Calculated properties

| Crystal | Symmetry | Case | Theory | Remark | Result |
|---|---|---|---|---|---|
| tetragonal intermetallic Ta2Ru5Co | P4/mmm | neutral Ta vacancy (next to 4 Co and 8 Ru), 32-atom simulation cell | DFT (r2SCAN) | - | spin polarization ratio near the Fermi energy -8.12 %; largest on-site spin moment 1.726 μB |
| tetragonal Y2MnPt3Si4 (yttrium manganese platinum silicide) | P-4m2 | neutral antisite Si on the Pt sublattice (4-fold site), 30-site supercell, all Δμ = 0 relative to the elemental phases | WC | doubtful: it includes the strain energy of another functional's geometry | formation energy 1.56 eV |